{"compound": "SiO₂ layer on the (110) surface of silicon", "system": "mean line of the regular Si atoms inside the amorphous SiO2 in a stack", "method": "PBEsol ΔSCF on HSE06 geometries", "remark": "one small model of the interface; the frozen core made Si's shifts 12% too large in test molecules; includes this model's interface dipole", "core-level Si 2p binding-energy shift (relative to the mean line inside the Si) [eV]": 3.65}
{"compound": "diamond cubic Si", "space_group": "Fd3̄m", "system": "nickel interstitial paired with a nitrogen substitutional (Niᵢ–N_{Si}), charge +1, atom: Si with 1 N at 1.93 Å, 3 Si at 2.36 to 2.45 Å and 1 Ni at 2.42 Å, 1.9 Å from the defect", "method": "HSE06 ΔSCF on r²SCAN geometries", "remark": "such values missed their lab check; one k-point can split like atoms by about 0.3 eV; the frozen core may make Si's shifts 10 to 20% too large", "core-level Si 2p binding-energy shift (relative to the perfect crystal) [eV]": 1.37}
{"compound": "4H-SiC/SiO₂ heterostructure formed on the polar faces", "system": "Si atom (bonded to 1 O at 1.66 Å and 4 C at 1.87 to 2.01 Å; bonded to the added C; 0.3 Å into the 4H-SiC from the interface at the C face (000-1) of 4H-SiC) at interstitial C (charge -1; spin moment 1 μB; 2.2 Å into the 4H-SiC from the interface at the C face (000-1) of 4H-SiC) in a stack", "method": "r²SCAN ΔSCF on HSE06 geometries", "remark": "atoms' shifts narrowly missed their lab check; one small model of the interface; the mean of any spin-split line; the frozen core made Si's shifts 12% too large in test molecules", "core-level Si 2p binding-energy shift (relative to the mean line inside the 4H-SiC without the defect) [eV]": -0.24}